DFT results

SnPTe₃ (space group #12)
functional: r2SCAN+rVV10
remark: doubtful
density of electronic states g(E) within roughly 0.2 eV on either side of the Fermi level: 0.123 states/eV per atom

SnSi₂ (space group #156), at the lattice parameters of GeSi₂
functional: r²SCAN
density of electronic states g(E) within roughly 0.2 eV on either side of the Fermi level: 0.060 states/eV per atom

RhCu (space group #187), at the lattice parameters of NiCu
functional: PBE+SOC
density of electronic states g(E) within roughly 0.2 eV on either side of the Fermi level: 1.198 states/eV per atom
average Fermi velocity: 3.044 10⁵ m/s

Au₂CuSn (space group #25)
functional: PW91+SOC
density of electronic states g(E) within roughly 0.2 eV on either side of the Fermi level: 0.291 states/eV per atom

BiSi₃ (space group #229), +2% (001) biaxial strain
functional: PBEsol
density of electronic states g(E) within roughly 0.2 eV on either side of the Fermi level: 0.555 states/eV per atom
strain energy Es: 10.18 meV/atom
mean in-plane stress (negative in compression): 3.910 GPa

tetragonal WSi2 (space group I4/mmm)
functional: PW91
density of electronic states g(E) within roughly 0.2 eV on either side of the Fermi level: 0.089 states/eV per atom

HfWO₄ (space group #123), +1% (110) biaxial strain
functional: PBE
density of electronic states g(E) within roughly 0.2 eV on either side of the Fermi level: 0.833 states/eV per atom
strain energy Es: 4.187 meV/atom
mean in-plane stress (negative in compression): 5.369 GPa

WVS₄ (space group #187), +1% uniaxial deformation along [11̄00]
functional: PBE+D3(BJ)
density of electronic states g(E) within roughly 0.2 eV on either side of the Fermi level: 0.303 states/eV per atom
spin polarisation near the Fermi level: -39.79 %
maximum atom-resolved spin moment: 0.704 Bohr magnetons
strain energy Es: 1.004 meV/atom
longitudinal stress in uniaxial tension (+) or compression (−): 2.027 GPa

Cd₂GeZnS₄ (space group #38), 6 GPa
functional: PBEsol
density of electronic states g(E) within roughly 0.2 eV on either side of the Fermi level: 0.120 states/eV per atom

Ti₂Ta₂NbRu₅ (space group #123)
functional: r²SCAN
density of electronic states g(E) within roughly 0.2 eV on either side of the Fermi level: 0.559 states/eV per atom

WMo (space group Imma), +1.2% uniaxial strain along [010]
functional: WC
density of electronic states g(E) within roughly 0.2 eV on either side of the Fermi level: 0.534 states/eV per atom

Mo6GaAl (space group Pm-3)
functional: PBE
density of electronic states g(E) within roughly 0.2 eV on either side of the Fermi level: 0.442 states/eV per atom

K₆CSe (space group #187), 12 GPa
functional: AM05
density of electronic states g(E) within roughly 0.2 eV on either side of the Fermi level: 0.460 states/eV per atom

Nb₂VW₃ (space group #65)
functional: PBE
density of electronic states g(E) within roughly 0.2 eV on either side of the Fermi level: 0.726 states/eV per atom

AlB2-type TiB2 (space group P6/mmm)
functional: vdW-DF-cx
density of electronic states g(E) within roughly 0.2 eV on either side of the Fermi level: 0.128 states/eV per atom

NiCuAl₂ (space group #123)
functional: revPBE
density of electronic states g(E) within roughly 0.2 eV on either side of the Fermi level: 0.228 states/eV per atom
average Fermi velocity: 9.165 10⁵ m/s
arithmetic mean of the Voigt and Reuss shear moduli: 60.47 GPa
VRH-averaged elastic modulus E: 157.9 GPa
c11: 176.4 GPa
c12: 116.1 GPa